DFT results

compound; system; functional; remark; quadrupole coupling C_Q of ¹¹⁵In [MHz]
amorphous InGaZnO₄ cooled from the melt at 270 K/ps; In atom (bonded to 5 O at 2.10 to 2.30 Å), quenched sample no. 5, free of defects; r²SCAN with semicore states; "such values missed their lab check, which had only other elements; a learned potential made the glass"; 223